First-principles data

cubic HfPdSn (110)/cubic HoNiSb (110) interface by r2SCAN+rVV10 → work of separation (WoS) 3.74 J/m², minimum atom–atom distance between film and substrate 2.55 Å, interface dipole (ID) 0.85 eV